## single Mo adatom on the Al_0.75In_0.25 top layer of Al(111)
GGA-PBEsol results
remark: not checked against measurements; a lower route may have been missed; a lower site may have been missed; the adatom is metastable, as it's lower once it enters or rearranges the surface; functionals disagree on its spin; the added element's arrangement is assumed
surface migration energy by the hopping mechanism, easiest direction: 0.687 eV